Compound; Space group; System; Method; Remark; Result
tetragonal ordered BaMg₀.₇₅Zn₀.₂₅; P4/mmm; substitutional Ga impurity at the Zn site, 1/4 substitution; PET-MAD-S 1.6 (machine-learned potential); -; ΔE_sub -0.56 eV
V5Se4; I4/m; (101) surface, 6.2 Å film; r2SCAN+SOC; -; work function 4.01 eV
monoclinic ordered Hf₀.₂₅Ti₀.₇₅TaCr; P2/m; -; r2SCAN+rVV10; doubtful: it includes the strain energy of another functional's geometry; E_f 0.15 eV/atom
tetragonal Fr₂SnI₄; I4/mmm; (001) face, 9.6 Å thick film; HSE12s; doubtful: it includes the strain energy of another functional's geometry; γ_surf 0.06 J/m2
trigonal AlB₂P₃; P3m1; substitutional Si impurity at the P site (site 4 of 6), 1/18 substitution; vdW-DF-C09; -; theoretical energy gap between occupied and unoccupied states 0.000 eV
rhombohedral Ba₂LaTaO₆; R3̄; substitutional Nb impurity at the Ta site, doped with 14.3% niobium; HSE06 hybrid DFT; -; "theoretical largest energy gap near the Fermi level 5.069 eV; theoretical energy gap between occupied and unoccupied states 5.069 eV"
SnTe3; P4/nmm; (100) surface, 11.0 Å film; PBEsol+D3; doubtful: it includes the strain energy of another functional's geometry; γ_surf 0.59 J/m2
orthorhombic Ti₅GeSi₂; Ama2; neutral Ge vacancy, 32-site supercell; optB88-vdW; -; average DOS within approximately ±0.4 eV of the Fermi level 0.853 states/eV per atom